| crystal | case | theory | remark | smallest bond length d(Ru–H) [Å] | longest Ru–H bond [Å] | length of the shortest ruthenium–ruthenium bond [Å] | longest Ru–Ru bond length [Å] |
|---|---|---|---|---|---|---|---|
| Ru(0001), with a full layer of H in fcc hollows | surface Ru atom (bonded to 2 H and 9 Ru; level with the adsorbate-free surface's top heavy atom; one of 2 alike) beside reacted CF2 (turned into CHF2 (with H from the slab, on Ru)), coverage 0.99 per nm² | r2SCAN+rVV10 | other products may be lower | 1.88 | 1.90 | 2.56 | 2.71 |